DFT results

C16H24N6O8 (space group P-1) by r2SCAN+rVV10 -> slope of E_g versus pressure -106 meV/GPa, theoretical dE_g/d ln V 2.03 eV, theoretical V(∂E_g^dir/∂V) 2.02 eV, hydrostatic bulk modulus 19.1 GPa
Au1 O1 Rb1 (space group I4/mmm) by r²SCAN -> slope of E_g versus pressure 20.3 meV/GPa, theoretical dE_g/d ln V -0.62 eV, theoretical V(∂E_g^dir/∂V) -0.93 eV, hydrostatic bulk modulus 30.7 GPa
Au3 Br4 Cs8 (space group C2/m) by r2SCAN+rVV10 -> slope of E_g versus pressure -52.3 meV/GPa, theoretical dE_g/d ln V 0.56 eV, theoretical V(∂E_g^dir/∂V) 0.23 eV, logarithmic volume derivative of the magnetic moment -0.01, hydrostatic bulk modulus 10.7 GPa
Ge1 O1 Rb2 Se2 (space group C2/m) by r2SCAN+rVV10 -> slope of E_g versus pressure 38.2 meV/GPa, theoretical dE_g/d ln V -0.51 eV, theoretical V(∂E_g^dir/∂V) -0.90 eV, hydrostatic bulk modulus 13.3 GPa
Ga2 Ge1 Se1 (space group I-42d) by r²SCAN -> slope of E_g versus pressure 109 meV/GPa, theoretical dE_g/d ln V -6.48 eV, theoretical V(∂E_g^dir/∂V) -6.48 eV, hydrostatic bulk modulus 59.7 GPa
Bi2 Br1 O4 Tm1 (space group P4/mmm) by r²SCAN (remark: 4f levels left out) -> slope of E_g versus pressure -35.2 meV/GPa, theoretical dE_g/d ln V 2.42 eV, theoretical V(∂E_g^dir/∂V) 1.57 eV, hydrostatic bulk modulus 68.7 GPa
elpasolite Cs2NaErCl6 by r2SCAN+rVV10 (remark: 4f levels left out) -> slope of E_g versus pressure -20.0 meV/GPa, theoretical dE_g/d ln V 0.50 eV, theoretical V(∂E_g^dir/∂V) 0.50 eV, hydrostatic bulk modulus 25.1 GPa
C14H18Cl2N2Pd (space group P-1) by r2SCAN+rVV10 -> slope of E_g versus pressure 36.6 meV/GPa, theoretical dE_g/d ln V -0.39 eV, theoretical V(∂E_g^dir/∂V) -0.53 eV, hydrostatic bulk modulus 10.8 GPa
Al2 As4 Ba3 (space group C2/c) by r2SCAN+rVV10 -> slope of E_g versus pressure -43.6 meV/GPa, theoretical dE_g/d ln V 1.94 eV, theoretical V(∂E_g^dir/∂V) 1.94 eV, hydrostatic bulk modulus 44.3 GPa
Bi2 O1 Se2 (space group P4/nmm) by r2SCAN+rVV10 -> slope of E_g versus pressure -26.5 meV/GPa, theoretical dE_g/d ln V 1.61 eV, theoretical V(∂E_g^dir/∂V) 1.70 eV, hydrostatic bulk modulus 60.8 GPa
orthorhombic carnegieite NaAlSiO4 by r²SCAN -> slope of E_g versus pressure 87.1 meV/GPa, theoretical dE_g/d ln V -5.24 eV, theoretical V(∂E_g^dir/∂V) -5.24 eV, hydrostatic bulk modulus 60.2 GPa; vs observed: NaAlSiO4 (calcium ferrite type, Pnma): bulk modulus = 220 GPa
Na7Co2O6 (space group Cc) by r2SCAN+U -> slope of E_g versus pressure -38.7 meV/GPa, theoretical dE_g/d ln V 1.87 eV, theoretical V(∂E_g^dir/∂V) 1.83 eV, logarithmic volume derivative of the magnetic moment 0.04, hydrostatic bulk modulus 48.3 GPa
AgBiGe2S6 (space group C2/c) by r²SCAN -> slope of E_g versus pressure -39.3 meV/GPa, theoretical dE_g/d ln V 1.75 eV, theoretical V(∂E_g^dir/∂V) 0.46 eV, hydrostatic bulk modulus 44.5 GPa
O5 Pt1 Sr1 Y2 (space group P4/mbm) by r²SCAN -> slope of E_g versus pressure 16.8 meV/GPa, theoretical dE_g/d ln V -2.46 eV, theoretical V(∂E_g^dir/∂V) -2.48 eV, hydrostatic bulk modulus 147 GPa
Pr2Ti2O5S2 (space group I4/mmm) by r²SCAN (remark: 4f levels left out) -> slope of E_g versus pressure 5.2 meV/GPa, theoretical dE_g/d ln V -0.67 eV, theoretical V(∂E_g^dir/∂V) -0.67 eV, hydrostatic bulk modulus 130 GPa
PdF5 (space group C2/c) by r2SCAN+rVV10 -> slope of E_g versus pressure -35.7 meV/GPa, theoretical dE_g/d ln V 0.87 eV, theoretical V(∂E_g^dir/∂V) 0.78 eV, logarithmic volume derivative of the magnetic moment 0.06, hydrostatic bulk modulus 24.3 GPa